Computed values

Compound, Symmetry, System, Method, E_vac − EF [eV]
Zr₃N(112̄0) slab, R3̄c, 14.0 Å slab, GGA-PBEsol, 3.2
Sc₃TeSe(010) slab, P2₁/m, 3.9 Å slab, HSE, 3.2